| compound | space group | system | theory | remark | result |
|---|---|---|---|---|---|
| GeSiC2 | No. 187 | under uniaxial strain of -2% in the [1-100] direction | PET-OMat-S+D3(BJ) (machine-learned potential) | - | energy relative to the unstrained cell 6.070 meV/atom; uniaxial stress, positive in tension -7.312 GPa |
| rhombohedral perovskite KNbO3 | - | biaxially strained by -2.25% in the (0001) plane, cell otherwise fixed | PET-MAD-S 1.6+D3(BJ) (machine-learned potential) | - | energy relative to the unstrained cell 12.99 meV/atom; mean in-plane stress, positive in tension -7.717 GPa |
| InGaN2 | R-3m | -3% biaxial strain in the (0001) plane, other dimensions held | GFN1-xTB (tight binding) | - | energy relative to the unstrained cell 22.26 meV/atom; mean in-plane stress, positive in tension -10.07 GPa |
| w-AlN | - | under uniaxial strain of +2% in the [11-20] direction | MEAM (force field) | - | energy relative to the unstrained cell 1.695 meV/atom; uniaxial stress, positive in tension 2.064 GPa |
| cubic BAs | No. 216 | [111] axis strained by +3.6%, remaining dimensions unchanged | PBE+D3 | - | energy relative to the unstrained cell 16.98 meV/atom; uniaxial stress, positive in tension 10.58 GPa |
| rock-salt SrS | - | +2.4% (001) biaxial strain | PET-MAD-S 1.6 (machine-learned potential) | - | energy relative to the unstrained cell 12.05 meV/atom; mean in-plane stress, positive in tension 2.739 GPa |
| half-Heusler ScNiSb | - | +2.25% (001) biaxial strain | PBEsol | - | energy relative to the unstrained cell 13.04 meV/atom; mean in-plane stress, positive in tension 4.982 GPa |
| wurtzite ZnO | - | -1.6% (0001) biaxial strain | PBEsol | - | energy relative to the unstrained cell 4.847 meV/atom; mean in-plane stress, positive in tension -3.429 GPa |
| C | No. 166 | -1.2% (0001) biaxial strain | GFN1-xTB (tight binding) | - | energy relative to the unstrained cell 11.97 meV/atom; mean in-plane stress, positive in tension -19.11 GPa |
| 3C-GaP | - | biaxially strained by +2.4% in the (001) plane, cell otherwise fixed | GFN1-xTB (tight binding) | - | energy relative to the unstrained cell 11.87 meV/atom; mean in-plane stress, positive in tension 3.324 GPa |
| half-Heusler YNiSb | - | under uniaxial strain of -1.5% in the [001] direction | LDA | - | energy relative to the unstrained cell 3.071 meV/atom; uniaxial stress, positive in tension -3.269 GPa |
| gray antimony (Sb) | - | biaxially strained by +2% in the (0001) plane, cell otherwise fixed | optB88-vdW | - | energy relative to the unstrained cell 8.812 meV/atom; mean in-plane stress, positive in tension 2.105 GPa |
| hcp Cd | - | +3% [0001]/[11-20] shear strain | PET-OMat-S (machine-learned potential) | - | energy relative to the unstrained cell 0.482 meV/atom; shear stress 0.198 GPa |
| KLaS2 | No. 166 | +3% (0001) biaxial strain | LDA | - | energy relative to the unstrained cell 14.40 meV/atom; mean in-plane stress, positive in tension 2.742 GPa |
| Hf2Ge | No. 140 | +1.5% (001) biaxial strain | PBEsol | doubtful | energy relative to the unstrained cell 7.736 meV/atom |
| NiSi3P4 | No. 121 | biaxially strained by +2% in the (001) plane, cell otherwise fixed | LDA | - | energy relative to the unstrained cell 10.37 meV/atom; mean in-plane stress, positive in tension 4.728 GPa |
| alpha-GeTe | R3m | +3% biaxial strain in the (11-20) plane, other dimensions held | LDA | - | energy relative to the unstrained cell 15.92 meV/atom; mean in-plane stress, positive in tension 2.918 GPa |
| B2PSb | R3m | +3% uniaxial strain along [0001], other dimensions held | PBE+D3 | - | energy relative to the unstrained cell 12.15 meV/atom; uniaxial stress, positive in tension 8.597 GPa |
| NiAs-type IrSn | No. 194 | -1.6% (0001) biaxial strain | PET-OMat-S (machine-learned potential) | - | energy relative to the unstrained cell 7.938 meV/atom; mean in-plane stress, positive in tension -4.186 GPa |
| cuprite (Cu2O) | - | under uniaxial strain of +1.5% in the [001] direction | PBEsol | - | energy relative to the unstrained cell 0.205 meV/atom; uniaxial stress, positive in tension 0.360 GPa |
| B1 HfN | - | under uniaxial strain of +2% in the [001] direction | SevenNet-l3i5 (machine-learned potential) | - | energy relative to the unstrained cell 5.737 meV/atom; uniaxial stress, positive in tension 7.672 GPa |
| SrHgO2 | No. 166 | -1.5% (0001) biaxial strain | MACE-MPA-0 (machine-learned potential) | - | energy relative to the unstrained cell 2.669 meV/atom; mean in-plane stress, positive in tension -1.368 GPa |
| LuAuGe | No. 186 | +4.5% (0001) biaxial strain | PET-OMAD-S (machine-learned potential) | - | energy relative to the unstrained cell 53.30 meV/atom; mean in-plane stress, positive in tension 9.012 GPa |
| CuAu-ordered InGaP2 | - | +1% (001) biaxial strain | MACE-MPA-0 (machine-learned potential) | - | energy relative to the unstrained cell 1.499 meV/atom; mean in-plane stress, positive in tension 0.997 GPa |